DFT results

Calculations on hcp Mg (space group P6₃/mmc) with GGA-PBEsol (remark: doubtful) yield a c-axis coefficient of thermal expansion (CTE) at room temperature of 28.59 ppm/K. As measured, Mg (P63/mmc) has a linear thermal expansion coefficient of 26 10⁻⁶/K (along c, 293 K).
With GGA-PBEsol, we obtain for cristobalite-type BPO₄ (remark: doubtful) a c-axis coefficient of thermal expansion (CTE) at room temperature of -2.408 ppm/K. Experiment gives it a linear thermal expansion coefficient of 2.1 10⁻⁶/K (low-cristobalite type, along c, 298 to 1173 K, powder XRD).
Calculations on rhombohedral GeTe (at 4.5 gigapascals) with GGA-PBEsol (remark: doubtful) yield a c-axis coefficient of thermal expansion (CTE) at room temperature of 5.295 ppm/K. In experiments on GeTe (R3m) at ambient pressure, the linear thermal expansion coefficient is 23 10⁻⁶/K (298 K).